Simulation summary

The band of the Si-H stretch of SiH2 bonded to two Si (the higher in wavenumber of 2 such; one mode per cell) at the reacting site before the step Cl* + H* → HCl(g) (with both atoms from the first of two neighbouring top atoms that aren't dimerised (SiH-Cl and SiH-H); each site atom also has an outer H) on Si (001) (2×1 phase, H-capped elsewhere) (simulation cell of 2.4 nm²) was studied in PBEsol (remark: not checked against measurements), where its per-cell infrared absorption intensity for light polarized normal to the surface equals 2.2 km/mol.

Within HISS, interstitial F in amorphous Ga2O3 (at a site where it rests at charge -1 as a fluoride ion, with F bonded to Ga at 2.01 Å, Ga at 2.02 Å, Fermi level at the conduction band minimum, against ½F2) (remark: a learned potential made the glass; not checked against measurements; one site in one model) is found to have an E_form, charge state -1 of -4.53 eV.

Within rev-vdW-DF2, a single Cu adatom on bare tetragonal W2N(001), of the β-Mo2N type (remark: the surface is metastable, as it has a lower form) is found to have an adatom–W bond length (shortest) at the lowest-barrier diffusion transition state of 2.43 angstrom, a h_TS of the easiest hop (zero at the clean surface's outermost atom) of 2.07 angstrom, a Bader partial charge at the lowest-barrier hop's transition state of -0.18 e and a Hirshfeld spin moment (absolute value) of the diffusing adatom at the top of the lowest hopping barrier of 0.00 μ_B.

Within LAK on r²SCAN geometries, an O atom (of a hydroxyl; neighbours Zn at 1.94 Å (which has 4 O), Zn at 1.97 Å (4 O), Zn at 2.09 Å (4 O); H at 1.015 Å; 1.02 Å from the defect) at interstitial H (charge +1; as a hydroxyl; nearest metals Zn at 2.4 Å, Zn at 2.5 Å, Zn at 2.5 Å, Zn at 2.5 Å and In at 2.6 Å) in a-InZnO (In:Zn = 1:3) (remark: such values missed their lab check; a learned potential made the glass) is found to have an electric quadrupole coupling constant C_Q of the O-17 nucleus of -4.14 MHz and a η (EFG) of 0.44.